Compound & Space group & System & Functional & Remark & Result \\
\hline
Ru & P63/mmc & F-F pair (F off-centre on a vacant Ru site), 96-site supercell, 3.73 Å apart, on lattice sites 3.79 Å apart, sharing no host neighbours, each F beside 3 Ru & r2SCAN & this method missed its lab check on indium's pairs in Cu and Ag; may include binding to the vacancy beside F & E$_{b}$ (positive if bound) 0.003 eV \\
β-Si3N4 & P63/m & Hf on Si's site next to a vacancy of N, charge 0, spin 1/2, on the N site with 3 Si at a mean 1.73 Å, about Cs symmetry, nucleus: N with 3 Si at 1.75 to 1.79 Å and 1 Hf at 2.74 Å, 2.74 Å from the atom with the most spin & HSE06 & - & nitrogen-14 hyperfine interaction tensor eigenvalue closest to zero 30.4 MHz; ¹⁴N principal hyperfine coupling constant (middle by magnitude) 30.7 MHz; ¹⁴N hyperfine A-tensor eigenvalue with the largest absolute value 39.7 MHz; core contribution to A$_{iso}$(¹⁴N) -2.35 MHz \\
alpha-gallium(III) nitride & - & W in an interstitial position (W$_\text{i}$), charge +2, spin 1, about Cs symmetry, nucleus: Ga with 4 N at 1.91 to 2.00 Å, 2.86 Å from the atom with the most spin & PBEsol on HSE06 geometries & the sign means little, as η is near 1 & nuclear quadrupole coupling constant (NQCC) of gallium-69 -22.9 MHz \\
amorphous In-Ga-Zn oxide (In:Ga:Zn = 4:1:1) & - & O atom (bonded to 2 In and 1 Ga; to 3 In and 1 Ga without the defect; 3.33 Å from the defect) at an O vacancy with one H 4.1 Å away (charge -1; as H on metal; the missing O was bonded to 3 In and 1 Ga; the metals nearest to the vacant site are In at 1.6 Å, In at 1.7 Å, In at 2.5 Å, In at 3.3 Å and In at 3.4 Å) & r2SCAN & such values missed their lab check; a learned potential made the glass; it may ionize in a larger cell; metals trap two of the electrons, and in HSE06 such forms are almost never as stable as charge +1 & electric quadrupole coupling constant C_Q of the O-17 nucleus -2.90 MHz; quadrupolar asymmetry parameter η$_{Q}$ 0.66 \\
the reactant complex of the gas-phase protolysis Mo(NH2)2Cl2 + NH3 → Mo(NH2)3Cl + HCl & - & triplet & r2SCAN-D4//ωB97X-D3(BJ) & not checked against measurements & 298 K enthalpy referenced to the isolated reactants -118.4 kJ/mol \\
the gas-phase dissociative ionization e⁻ + Ru(vtms)(CO)4 → Ru(vtms)(CO)3⁺ + CO + 2 e⁻ & - & vtms: vinyltrimethylsilane & ωB97M-V//ωB97X-D3(BJ) & not checked against measurements; far from the other functionals & thermochemical threshold at 0 K 7.99 eV \\
amorphous Ga-Zn oxide (Ga:Zn = 1:5) & - & O atom (bonded to 1 Ga and 3 Zn at 1.86 to 2.09 Å), defect-free, quenched sample 4 & HSE06 on r2SCAN geometries & such values missed their lab check; a learned potential made the glass & electric quadrupole coupling constant C_Q of the O-17 nucleus -0.96 MHz \\
clean Ir(111) & - & gain peak (mostly the antisymmetric deformation of CH3 bonded to Pt) in the infrared difference spectrum (after less before, reacting groups only, field normal to the surface, 20 cm-1 line width) of the step Pt(MeCp)Me3 → C9H15Pt* + H* (Pt(MeCp)Me3 dissociates at a C-H bond of the ring's methyl), cell covering 1.0 square nanometres & r2SCAN+rVV10 & such values missed their lab check in r2SCAN+rVV10; the product may have lower forms & vibrational frequency in the harmonic approximation 1441 cm-1 \\